At the r2SCAN with HSE06 band edges level, a Cl atom occupying an O lattice site (Cl_O) in barite-type SrSO4 (Wyckoff 4c, x = 0.2, y = 0.25, z = 0.54) shows a 300 K emission peak width (FWHM) for capture of a CBM electron by the 0 charge state of 0.96 eV.
According to r2SCAN, YbIr2 [Fd-3m, no. 227] has a shortest Ir–Ir bond length of 2.65 Å and a dNN(Yb–Ir) of 3.11 Å.
At the r2SCAN level, a (111)-oriented surface of C15 SrPd2 (outermost layer a half layer of Pd, subsurface Sr) shows a surface energy σ of 1.02 J m⁻².
According to r2SCAN+rVV10 with HSE06 band edges, a Ba atom occupying a Cs lattice site (Ba_Cs) in CsErCdTe3 [Cmcm, no. 63] (remark: 4f levels left out) has a transition level (+/-) above Ev of 1.90 eV and a transition level (+/-) below Ec of 0.29 eV.